First-principles data

We ran r²SCAN on HSE06 geometries on Ca on Al's site next to a vacancy of N in wurtzite AlN (P63mc) (charge +1, spin 1/2, about Cs symmetry, nucleus: Al with 4 N at 1.85 to 1.91 Å, 2.94 Å from the atom with the most spin, mean of 2 alike) and found that its quadrupole coupling constant CQ(²⁷Al) is -3.84 MHz and its net spin within the atom's Voronoi cell is 0.004 electrons.